compound & symmetry & case & functional & remark & result \\
\hline
the third transition state in the aqueous cleavage of the Si-Si bond of SiF3-SiF3 (a cluster model of silicon) by HF & - & 3 further explicit waters, etchant at 1 mol/L, associative path; at this point: Si-O forms and H transfer & B3LYP-D4/C-PCM & - & Si–Si distance to the leaving group 3.952 Å; magnitude of the imaginary wavenumber 588 1/cm; forming Si–O bond distance 2.698 Å; angle between the incoming and leaving groups at the reaction center 83 degrees \\
alpha-Al2O3 & R-3c & Cl on O's site next to Ge on Al's site, charge -2, atom: Ge with 3 O at 2.05 to 2.11 Å, 1 Al at 2.46 Å and 1 Cl at 2.65 Å, part of the defect & r2SCAN ΔSCF & such values missed their lab check & Ge 2p BE shift referenced to the germanium-on-aluminum defect with charge +1 -5.93 eV; initial-state contribution to the Ge 2p core-level shift relative to substitutional Ge on the Al site in charge state +1 -5.28 eV; Ge 2p XPS shift due to final-state effects (referenced to germanium substituting for aluminum in the +1 charge state) -0.65 eV \\
magnesia (MgO) & No. 225 & manganese-for-magnesium substitution, charge +2, spin 3/2, about Oh symmetry, nucleus: O with 1 Mn at 1.93 Å and 5 Mg at 2.13 to 2.34 Å, 1.93 Å from the atom with the most spin, mean of 6 alike & DD-PBE0 on HSE06 geometries & - & ¹⁷O A$_{iso}$ -0.26 MHz; ¹⁷O anisotropic hfi parameter (A∥ − a)/2 3.84 MHz; oxygen-17 quadrupole coupling constant (QCC) -4.63 MHz; spin density integrated over the atom's Voronoi cell -0.013 electrons \\
amorphous phase of In-Ga-Zn-O with 10:1:1 cation stoichiometry & - & O atom (bonded to 3 In and 1 Ga; 2.98 Å from the defect) at interstitial H (charge +1; as a hydroxyl; nearest metals In at 2.6 Å, Ga at 2.7 Å, In at 2.7 Å, In at 3.3 Å and In at 3.4 Å) & HSE06 on r2SCAN geometries & such values missed their lab check; a learned potential made the glass; includes a lasting rearrangement of the glass & oxygen-17 quadrupolar coupling C_Q -1.74 MHz \\
α-cristobalite SiO$_2$(101) surface with 4.9 single silanol groups per nm² & - & band of the Si-O stretch of OH bonded to Si (2 modes per cell) at the reacting site before the step Hf-O-H* + SiH(NMe2)3 → Hf-O-SiH(NMe2)2* + HNMe2 (earlier: HfCl4 binds at O-H and loses Cl as HCl, then H2O replaces the grafted group's Cl with OH, releasing HCl (three times)), computational cell 1.6 nm² in area & rev-vdW-DF2 & not checked against measurements & I$_{IR}$ per cell (E ⊥ surface) 100 km/mol \\
monoclinic hafnia & - & lithium in an interstitial position neighboring a carbon-for-oxygen substitution, O site (4 × Hf, 2.14–2.25 Å), q = +1 & r²SCAN & - & O Bader charge (one atom, 2.8 Å from the defect center) -1.37 e; mean Bader charge per atom for 2 O atoms lying 3.0 Å from the defect center -1.33 e; Hf Bader charge (one atom, 3.4 Å from the defect center) 2.60 e; O Bader charge (one atom, 3.5 Å from the defect center) -1.35 e; Hf Bader charge (one atom, 3.5 Å from the defect center) 2.63 e; O Bader charge (one atom, 3.6 Å from the defect center) -1.34 e \\
gas-phase dissociative ionization e⁻ + Te(NH2)(NHtBu) → Te(NHtBu)⁺ + NH2 + 2 e⁻ & - & - & r2SCAN-D4//ωB97X-D3(BJ) & not checked against measurements; a ground state's spin is unsure & thermodynamic energy threshold E$_{thr}$ at 0 K 9.47 eV \\
diamond cubic silicon & No. 227 & tin substitutional neighboring an indium substitutional, spin magnetic moments of 1 and 0 μB in charge states 0 and -1, respectively & HSE & the pair isn't bound at some charges; from an extrapolated curve; such barriers missed their lab check, and real ones can be far lower & classical electron capture barrier at charge 0 from the configuration coordinate diagram 0.52 eV; classical hole capture barrier at charge -1 from the configuration coordinate diagram 0.15 eV \\
Zr on W's site in amorphous Ni55W45 & - & mean over sites & RPBE on r2SCAN geometries & not checked against measurements; a learned potential made the glass; some hops end in hardly any well; only 1 site gave a value; sites were chosen for an easy hop of the host's atom & E$_m$ into a neighbouring V_W 0.40 eV \\
gas-phase ligand exchange Pt(MeCp)Me3 + BCl$_3$ = Pt(MeCp)Me2Cl + BCl$_2$CH$_3$ & - & - & ωB97X-D3(BJ) & - & S(products) − S(reactants) at 298 K and 1 bar 11.9 J/(mol K) \\
Mo(110) + 0.5 ML O (3-fold hollow, 2×1) & - & one impact of a neutral 25 eV Xe atom, normal incidence at 0 K, aimed 0.1 Å off the highest Mo, the path missing an O 1.1 Å above the top by 1.77 Å and a second O 1.1 Å above the top by 1.78 Å & r²SCAN & not checked against measurements; one trajectory, not a mean & E$_{final}$ − E$_{initial}$ (relaxed slab + outgoing species at rest vs. untouched slab + free projectile) 0.43 eV \\
amorphous Ga-Zn-O with Ga:Zn = 1:5 & - & Ga atom (with a share of the trapped electrons; neighbours O at 1.83, 1.88 and 1.97 Å; nearest metal Ga at 2.42 Å; 1.53 Å from the defect) at an O vacancy (charge 0; the missing O was bonded to 2 Ga and 1 Zn; nearest metals Ga at 1.3 Å, Ga at 1.5 Å, Zn at 2.6 Å, Zn at 3.1 Å and Zn at 3.1 Å) & r²SCAN & such values missed their lab check; a learned potential made the glass & quadrupole interaction constant C_Q of the ⁷¹Ga nucleus -22.0 MHz; electric-field-gradient (EFG) asymmetry η 0.81 \\